Computed values

| Compound | Symmetry | Functional | Gap slope with pressure [meV/GPa] | Calculated gap slope with log volume [eV] | Calculated least direct gap slope with log volume [eV] | Log moment slope with log volume | Hydrostatic bulk modulus [GPa] |
|---|---|---|---|---|---|---|---|
| SrCrVO5 | C2/c | r2SCAN+U | -21.8 | 2.32 | 1.95 | 0.20 | 106 |